Calculated properties

1. SiHCH3* dissociation into CH3* and SiH* on the Co/Si-terminated CoSi(100) surface: harmonic transition-state theory on r2SCAN+rVV10//rev-vdW-DF2 (remark: the same calculation in rev-vdW-DF2 missed its lab check on barriers; the slab's lower magnetic state isn't used) log10 k_fwd (s⁻¹) at 200 °C 0.9, log10 k_fwd (s⁻¹) at 300 °C 3.0, log10 k_fwd (s⁻¹) at 400 °C 4.4, log₁₀(k_−1/s⁻¹), reverse step, per site with θ = 1 for each reacting adsorbate, T = 300 °C 8.2
2. Σ73 (1 1 12)[1-10] symmetric tilt grain boundary in bcc W: r2SCAN + Landauer transport (remark: this method missed its lab check) resistance-area product 0.796 fΩ m², mean electron reflection probability 41.3 %, Landauer–Büttiker conductance per unit area 0.5185 ×10¹⁵ S/m²
3. a-Al2O3 (7.2 OH/nm²), reaction [C6H6N]* + Mo(C6H6)2 → [C6H6N]Mo(C6H6)* + C6H6 at a full inhibitor layer of aniline (bound by aniline + OH* → C6H6N* + H2O; 4.5 per nm²), less one molecule per cell,, 1.11 nm² surface unit cell: r2SCAN+rVV10 (remark: not checked against measurements; a structure isn't fully relaxed; from a constrained structure, not a true saddle; one patch of a glass that a learned potential made; the slab has a lower form; the true top may be higher) ETS − E(separated reactants) 1.93 eV
4. orthorhombic hafnium dioxide (Pca2_1), (C_{O} + C_{O}) complex, lowest-energy structure taken separately for each charge: DFT-r2SCAN (remark: not checked against measurements) minimum principal component of the elastic dipole tensor for q = 0 (positive = expansive) -5.4 eV, second-largest principal component of the elastic dipole tensor for charge state 0 (positive if the defect expands the lattice) 10.4 eV, maximum eigenvalue of the elastic dipole tensor Pij for q = 0 (positive = expansive) 23.5 eV
5. the gas-phase dissociative electron attachment e⁻ + RhCl(CO) → Rh(CO)⁻ + Cl: PBE0-D3(BJ)//ωB97X-D3(BJ) (remark: not checked against measurements; a ground state's spin is unsure) thermodynamic threshold energy at 0 K 2.23 eV
6. bond scission of adsorbed RhF4 that gives RhF3* and F* on rhodium (111): harmonic transition-state theory on optB88-vdW//rev-vdW-DF2 (remark: the same calculation in rev-vdW-DF2 missed its lab check on barriers) log10 k_fwd (s⁻¹) at 200 °C 6.1, log10 k_fwd (s⁻¹) at 300 °C 7.4, log10 k_fwd (s⁻¹) at 400 °C 8.3, log₁₀(k_−1/s⁻¹), reverse step, per site with θ = 1 for each reacting adsorbate, T = 300 °C 8.7
7. gaseous ZrO2, name: zirconium dioxide: ωB97X-D3(BJ) Hirshfeld charge on Zr 1.04 e, Hirshfeld (stockholder) charge of each O atom -0.52 e
8. hexagonal germanium oxide, H_{i} defect: DFT-r2SCAN number of unpaired electrons (q = +1) 0.0, number of unpaired electrons (q = 0) 1, number of unpaired electrons (q = -1) 0.0
9. wurtzite zinc(II) oxide (P6_3mc), (v_{Zn} + Cu_{Zn}) complex, charge -1, spin 1, about Cs symmetry, nucleus: O with 1 Cu at 1.93 Å and 3 Zn at 1.96 to 2.00 Å, 1.93 Å from the atom with the most spin: r2SCAN on HSE06 geometries (remark: in a test radical the isotropic part was over 25% off the all-electron value) ¹⁷O hyperfine coupling (Axx + Ayy + Azz)/3 -10.4 MHz, b(¹⁷O) in A∥ = a + 2b 4.49 MHz
10. monoclinic HZO (Pc), v_{Hf} defect, polar orthorhombic phase, Hf and Zr in alternate (001) planes, charge -1, spin 1/2, about C1 symmetry, nucleus: Hf with 7 O at 2.08 to 2.29 Å, 2.98 Å from the atom with the most spin: DFT-HSE06 (remark: the state is in doubt) Voronoi spin population of the atom 0.008 electrons, atomic s spin population ρs (PAW sphere) 0.001 electrons, spin-up minus spin-down p occupation in the atom's PAW sphere 0.002 electrons, Nd↑ − Nd↓ in the atom's PAW sphere 0.004 electrons
11. amorphous InGaZnO4 generated with a cooling rate of 270 K/ps, O atom (of a hydroxyl; neighbours Zn at 1.86 Å (which has 3 O), Zn at 1.96 Å (5 O); H at 0.983 Å; 0.98 Å from the defect) at interstitial H (charge +1; as a hydroxyl; nearest metals Zn at 2.3 Å, Zn at 2.4 Å, Ga at 2.5 Å, Ga at 2.8 Å and In at 3.2 Å), broadened by 1 eV, energy scale aligned to the experimental peak of ZnO: LAK with a full core hole on r2SCAN geometries (remark: such values missed their lab check; a learned potential made the glass) leading-edge position of the O K-edge XAS at σ_abs = 0.25 Mb 533.11 eV, centroid energy of the O K-edge absorption spectrum between 528 and 548 eV 539.49 eV, O K-edge XANES peak energy (peak 1 of 2) 536.9 eV, hν at the 2nd of 2 O K-edge absorption maxima 539.9 eV
12. MnCl2(10-14), reaction Mn* + pyridine(g) → Mn(py)* (py = pyridine) at a top Mn atom (originally bonded to 5 Cl), 1.58 nm² cell: HSE06-D3(BJ)//r2SCAN+rVV10 (remark: not checked against measurements) energy change on ligand uptake -1.21 eV
13. gaseous CoCp(C2H4), name: (cyclopentadienyl)(ethylene)cobalt: ωB97M-V//ωB97X-D3(BJ) ΔE_relax (cation, neutral geometry → cation geometry) -0.61 eV
14. β-Ga2O3 (space group C2/m) doped with 3.2×10²¹ cm⁻³ Ti (8.33% substitution on the Ga sublattice), dopants: neutral and periodic, site neighbors: 6 O, lattice: undoped r2SCAN, SOC: off: DFT-r2SCAN (remark: not checked against measurements; dopant states pin the Fermi level, so the carrier count is an estimate) rigid-band Fermi level above the CBM of the pristine host at the same electron density 0.275 eV, Fermi-level density of states N(EF) for the same number of electrons in rigid host bands 5.6e+20 per eV per cm³
15. atomic Cl adsorbed on amorphous Ta2O5 with 4.7 OH per nm², coverage 0.79 per nm²: r2SCAN+rVV10 (remark: not checked against measurements; one small patch, and a learned potential made the glass; the surface is metastable, as it has a lower form) E_ads (negative for stable adsorption) -0.96 eV, binding energy relative to ½ Cl2 (negative = more stable than ½ Cl2) 0.35 eV
16. hexagonal hafnium diboride, at the r2SCAN equilibrium geometry: r2SCAN + Boltzmann transport with a constant mean free path (remark: not checked against measurements) three-axis average of the transverse orbital MR at a field-mean free path product of 100 T nm 1.8 %, three-axis average of the transverse orbital MR at a field-mean free path product of 1000 T nm 74 %, relative resistivity change from orbital motion in a longitudinal magnetic field, averaged over three axes at Bℓ = 100 T nm 1.5 %, relative resistivity change from orbital motion in a longitudinal magnetic field, averaged over three axes at Bℓ = 1000 T nm 43 %
17. reaction of the HF2⁻ ion with Si(GeH3)3-H (a cluster model of SiGe) in water that breaks the Si-H bond, extra explicit waters: 3, etchant: 1 M, mechanism: associative: B3LYP-D4/C-PCM (remark: this method missed its lab check) free-energy increase ΔG at 25 °C between the two states identified by ωB97M-V as setting the barrier 108.1 kJ/mol
18. pristine Ru(0001) compared to a-HfO2 with a surface OH density of 6.7 per nm², initial uptake of (cyclopentadienyl)tris(dimethylamido)hafnium after the inhibitor acetylacetone (enol) (100 Pa; a full layer wherever it stays), 10 Pa precursor partial pressure: transition-state theory on optB88-vdW//r2SCAN+rVV10 (no better than guessing on published processes) (remark: r2SCAN+rVV10 missed its lab check on sticking probabilities; first steps on ideal surfaces, not a film's selectivity; one patch of a glass that a learned potential made; this approach missed its lab check on selectivity; uptake on HfO2 is rough) decadic logarithm of the uptake rate ratio r(Ru(0001))/r(HfO2) at 150 °C 19.7, decadic logarithm of the uptake rate ratio r(Ru(0001))/r(HfO2) at 250 °C 16.0, decadic logarithm of the uptake rate ratio r(Ru(0001))/r(HfO2) at 350 °C 13.5
19. cubic cobalt aluminide (Pm-3m), self-supporting film (orientation (110), thickness 0.8 nm), 4-atomic-layer-thick film: r2SCAN on rescaled PBEsol geometries (remark: this method missed its lab check on elements' work functions) work function 4.92 eV
20. perovskite SrTiO3 with 1 Zn for Ti and 2 Nb for Ti in 8 formula units, lowest arrangement found, stress-free, space group P1, pseudocubic axes a ≤ b ≤ c: DFT-PBEsol (remark: the same calculation in r2SCAN+rVV10 missed its lab check; functionals give different space groups; the cell is polar, so this may be a frozen ferroelectric's response; omits the quantum motion that keeps real SrTiO3 non-polar) soft-mode frequency along the a axis 58 cm^-1, soft TO mode frequency for E ∥ b 58 cm^-1, soft-mode frequency ωs in the c direction 93 cm^-1, proportion of the ionic dielectric response along a arising from the soft phonon 0.59, soft-mode fraction of the ionic dielectric tensor component ε_ion,bb 0.13, fractional soft-mode contribution to ε_ion along c 0.13
21. AlN with an amorphous structure, reaction Al-N + H2 → Al-H + H-N of one molecule with one Al-N bond, one Al–N bond (2.04 Å, chosen for a low saddle-point energy), Al under attack 4-fold coordinated by N, leaving N 4-fold by Al at 87°, 114° and 116° to the bond: r2SCAN on r2SCAN+rVV10 geometries (remark: not checked against measurements; a learned potential made the glass; the search is unsure in glasses with a metal) E(pre-reaction complex) − E(empty glass) − E(free molecule) 0.54 eV
22. antiparallel 2L PtSe2 at the AbC AcB → AbC BaC sliding midpoint, in-plane lattice strained -4% along both axes, site letters run upward, cations lowercase and anions uppercase: DFT (LDA) (remark: not checked against measurements) total energy minus that of the AbC AcB-stacked structure 28.35 meV per unit cell, van der Waals gap (distance between facing atomic planes) 2.976 Å
23. F-terminated Si(100)-(2×1) (one F per dimer atom), etch step (*Si)2(*SiF)SiF + HCl(g) → (*Si)2SiClF + *SiHF (HCl breaking the Si-Si dimer bond), 1.18 nm² supercell: r2SCAN+rVV10 change in outward dipole moment per cell from the initial surface to the transition state -0.18 e Å, Hirshfeld charge of the reacting Cl in the TS -0.14 e, Hirshfeld charge of the reacting H in the TS -0.04 e, outward dipole moment of the cell with the products adsorbed, relative to the unreacted surface 0.18 e Å
24. B2 AuY, at the r2SCAN equilibrium geometry: LAK + Boltzmann transport with a constant relaxation time (remark: the same calculation in r2SCAN missed its lab check on Hall coefficients for a constant mean free path) ordinary RH at 295 K (low-field limit, negative if electron-like) 0.380 ×10⁻¹⁰ m³/C